aqueous hydrolytic cleavage of the Si–Si bond of SiF3–SiF3 by water, a molecular cluster model of silicon, 3 additional explicit water molecules, pure water, associative mechanism by ωB97M-V/SMD//B3LYP-D4 (remark: this method missed its lab check) => ΔEel(separated reactants → reactant complex) -60.4 kJ mol⁻¹, electronic energy of the first transition state relative to the separated reactants (2 Si-O bonds form) -49.0 kJ/mol, first-intermediate (adduct) electronic energy relative to the free reactants -92.5 kJ mol⁻¹, electronic energy ΔEel of the second TS (H transfer with rupture of the Si–O bond) referenced to the infinitely separated reactants -67.2 kJ mol⁻¹, ΔEel(separated reactants → adduct IM2) -84.7 kJ mol⁻¹, electronic energy of the third transition state relative to the separated reactants (Si-Si breaks) -35.5 kJ/mol
W-O bond breaking by HF(aq) in WO3 modeled as a WO2(OH)-OWO2OH cluster, 2 additional explicit H₂O, etchant at 1 mol L⁻¹, path starting with binding of the new group at the metal center by ωB97M-V/SMD//B3LYP-D4 (remark: this method missed its lab check; includes the metal's uptake of water; the metal may hold too few waters; forms with a further bridge, which can be much lower, were left out) => ΔEel(separated reactants → reactant complex) -79.3 kJ mol⁻¹, electronic energy of the first transition structure (W–F formation accompanied by H transfer) measured from the reactants at infinite separation -69.9 kJ mol⁻¹, ΔE_elec of Int1 (incoming non-aqua ligand coordinated to the metal, bond not yet cleaved) relative to infinitely separated reactants -115.9 kJ mol⁻¹, second-step (2 H transfers) transition-state electronic energy relative to the reactants at infinite separation -61.1 kJ mol⁻¹, electronic energy ΔE of intermediate 2 measured from the isolated reactants, with the bond retained and a new non-aqua ligand on the metal -106.0 kJ mol⁻¹, ΔE_elec of the product complex vs. separated reactants -93.4 kJ mol⁻¹
the aqueous cleavage of the Ti-O bond of Ti(OH)3-OTi(OH)3 (a cluster model of TiO2) by F⁻, 4 further explicit waters, etchant at 1 mol/L, a path on which the metal first binds the new group by ωB97M-V/SMD//B3LYP-D4 (remark: this method missed its lab check; includes the metal's uptake of water; the metal may hold too few waters; forms with a further bridge, which can be much lower, were left out) => ΔEel(separated reactants → reactant complex) -78.9 kJ mol⁻¹, electronic energy ΔE of the first TS (formation of the titanium-fluorine bond) with the isolated reactants as zero -77.7 kJ mol⁻¹, electronic energy change from separated reactants to the intermediate in which the metal has gained a ligand other than water and the bond is still intact -117.1 kJ mol⁻¹, relative electronic energy of TS2 (Ti-O scission, separated reactants as zero) -76.4 kJ mol⁻¹, ΔE_elec of the product complex vs. separated reactants -83.7 kJ mol⁻¹
the aqueous oxidation of the Si-Ge bond of SiH2(GeH3)-GeH3 (a cluster model of SiGe) by HO2⁻, 1 further explicit water, etchant at 1 mol/L, multistep oxidation by ωB97M-V/SMD//B3LYP-D4 (remark: this method missed its lab check; with so few waters the separated reactants lie too high, so the etchant seems too reactive) => ΔEel(separated reactants → reactant complex) -17.1 kJ mol⁻¹, electronic energy ΔE of the first TS (formation of the silicon-oxygen bond) with the isolated reactants as zero -22.9 kJ mol⁻¹, E_elec rel. to isolated reactants (INT, adduct) -45.1 kJ mol⁻¹, electronic energy of the second transition state relative to the separated reactants, Ge-O forms, Si-Ge breaks and O-O breaks -8.1 kJ mol⁻¹, ΔE_elec of the product complex vs. separated reactants -472.1 kJ mol⁻¹
the aqueous cleavage of the Zn-O bond of Zn(OH)(H2O)2-OZn(OH)(H2O)2 (a cluster model of an oxide of In, Ga, Zn or Sn, such as IGZO or ITO) by HF2⁻ with NH4⁺, 3 further explicit waters, etchant at 1 mol/L, its parts already together, a path on which the metal first binds the new group by ωB97M-V/SMD//B3LYP-D4 (remark: this method missed its lab check; includes the metal's uptake of water; the metal may hold too few waters; forms with a further bridge, which can be much lower, were left out) => ΔEel(separated reactants → reactant complex) -121.4 kJ mol⁻¹, electronic energy ΔE of the first TS (formation of the zinc-fluorine bond) with the isolated reactants as zero -111.0 kJ mol⁻¹, relative electronic energy of TS2 (Zn-O scission, separated reactants as zero) -91.2 kJ mol⁻¹, ΔE_elec of the product complex vs. separated reactants -111.0 kJ mol⁻¹
the aqueous cleavage of the Si-Si bond of Si(OH)3-SiH(SiH3)2 (a cluster model of silicon) by water, 3 further explicit waters, in pure water, associative path by ωB97M-V/SMD//B3LYP-D4 (remark: this method missed its lab check) => ΔEel(separated reactants → reactant complex) -46.4 kJ mol⁻¹, electronic energy ΔE of the first TS (formation of the silicon-oxygen bond) with the isolated reactants as zero -1.3 kJ mol⁻¹, first-intermediate (adduct) electronic energy relative to the free reactants -8.1 kJ mol⁻¹, electronic energy of the second transition state relative to the separated reactants, Si-Si breaks and H transfer 25.5 kJ mol⁻¹, ΔEel(separated reactants → IM2, bond broken and new group on the central atom) -4.0 kJ mol⁻¹, relative electronic energy of TS3 (H transfer, separated reactants set to zero) 3.9 kJ mol⁻¹
the aqueous cleavage of the Si-O bond of Si(NH2)2(OH)-OSiH3 (a cluster model of silicon oxynitride) by HF2⁻ with NH4⁺, 3 further explicit waters, etchant at 1 mol/L, its parts already together, associative path by ωB97M-V/SMD//B3LYP-D4 (remark: this method missed its lab check) => ΔEel(separated reactants → reactant complex) -58.3 kJ mol⁻¹, electronic energy ΔE of the first TS (formation of the silicon-fluorine bond) with the isolated reactants as zero -49.2 kJ mol⁻¹, first-intermediate (adduct) electronic energy relative to the free reactants -116.6 kJ mol⁻¹, Eel(TS2, H transfer) − Eel(separated reactants) -57.8 kJ mol⁻¹, ΔEel(separated reactants → adduct IM2) -101.6 kJ mol⁻¹, electronic energy of transition state 3, where the silicon–fluorine bond forms, relative to infinitely separated reactants -83.1 kJ mol⁻¹
the aqueous cleavage of the Si-H bond of Si(SiH3)3-H (a cluster model of silicon) by HF2⁻, 4 further explicit waters, etchant at 1 mol/L, associative path by ωB97M-V/SMD//B3LYP-D4 (remark: this method missed its lab check) => ΔEel(separated reactants → reactant complex) -25.5 kJ mol⁻¹, E_elec rel. to isolated reactants (TS1, Si-F formation, 2 × H transfer) 20.4 kJ mol⁻¹, E_elec rel. to isolated reactants (INT, adduct) 13.1 kJ mol⁻¹, electronic energy at the second saddle point (breaking Si···H bond, transfer of H) with the separated reactants taken as zero 61.6 kJ mol⁻¹, ΔE_elec of the product complex vs. separated reactants -65.8 kJ mol⁻¹